{"formula": "PdMn7", "sg": "#225", "xc": "MACE-MPA-0 (machine-learned potential)", "polycrystalline longitudinal sound velocity [km s⁻¹]": 4.876, "S-wave velocity of the polycrystalline material [km s⁻¹]": 2.909, "Debye temperature from elastic wave velocities [K]": 414.5}
{"formula": "CaAl2Ge2", "sg": "#164", "case": "on the lattice of YAl2Ge2", "xc": "r²SCAN", "remark": "without LO-TO splitting", "ω_max(Γ) [1/cm]": 319}
{"formula": "Hf3CN2", "sg": "#71", "xc": "r²SCAN", "a-axis lattice constant [angstrom]": 3.229, "lattice parameter b [angstrom]": 4.556, "unit cell dimension c [angstrom]": 9.704, "density ρ [g/cc]": 13.39, "average nearest-neighbor distance [angstrom]": 2.270}
{"formula": "V2STe3", "sg": "#164", "xc": "rVV10", "volume per atom [Å³/atom]": 24.3}
{"formula": "SrY2Al9", "sg": "#166", "case": "on the lattice of LaY2Al9", "xc": "revTPSS", "D(E) averaged from about 0.4 eV below to about 0.4 eV above EF [states/eV per atom]": 0.461}
{"formula": "MgThI2Br4", "sg": "#12", "xc": "r2SCAN+D3(BJ)", "density ρ [g/cc]": 4.551, "average nearest-neighbor distance [angstrom]": 2.779, "a-axis lattice constant [angstrom]": 7.176, "lattice parameter b [angstrom]": 11.87, "unit cell dimension c [angstrom]": 7.112, "interaxial angle β in the conventional cell [degrees]": 91.36}
{"formula": "HfVPtS6", "sg": "P3m1", "case": "on the lattice of HfNbPtS6", "xc": "rVV10", "magnetization M [Bohr magnetons per atom]": 0.11}
{"formula": "Na3TaSe4", "sg": "#121", "xc": "r²SCAN", "electron band mass [m0]": 1.08}